First-principles data

α-cristobalite SiO$_{2}$(101) surface with 4.9 single silanol groups per nm², C atom (in C8H19MoN2O; bonded to 3 H and C; one of 6 alike) of the adsorbed product of the step O-Mo(NtBu)2(NMe2)* + H2O → O-Mo(NtBu)2(OH)* + HNMe2 (earlier: Mo(NtBu)2(NMe2)2 binds at O-H and loses NMe2 as HNMe2), adsorbed at a surface density of 0.61 × 10¹⁴ per cm² by r²SCAN ΔSCF on r²SCAN+rVV10 geometries (remark: not checked against measurements; the product may have lower forms) → core-level C 1s binding-energy shift (relative to C bonded to 3 H and C in gaseous Mo(NtBu)2(NMe2)2) 0.25 eV, initial-state part of the C 1s shift (relative to C bonded to 3 H and C in gaseous Mo(NtBu)2(NMe2)2) 0.79 eV, final-state (screening) part of the C 1s shift (relative to C bonded to 3 H and C in gaseous Mo(NtBu)2(NMe2)2) -0.54 eV